Computed values

crystal & case & theory & remark & stable charge across the gap of amorphous InGaZn4O7 [e] \\
\hline
oxygen vacancy near the a-HfO$_2$/a-InGaZn$_4$O$_7$ interface & interface 1, depth 0.2 Å into a-HfO$_2$, CN(Hf) = 2, CN(Zn) = 1 & HSE & one site in one model; shallow levels aren't counted; the defect moves or rebonds away from this site; a lower structure may be missing & 2 \\